With r2SCAN meta-GGA, we obtain for ZrNb2H4 (zirconium niobium hydride) (space group I4_1/a) a net magnetization of 0.00 μB/atom.

Calculations on HF (space group Cmc2_1) with DFT (PBE) yield a calculated direct band gap of 7.89 eV.

Calculations on the Sm-Pt-In compound SmPt2In7 (space group I4/mmm) with r2SCAN meta-GGA (remark: 4f moments left out) yield a net magnetization of 0.00 μB/atom.

Calculations on the Pt-In compound Pt2In3 (space group P-3m1) with derived from the RPA on formation and cohesion (on PBEsol's orbitals) yield an energy of formation of the compound per atom of indium at the RPA level of -0.91 eV.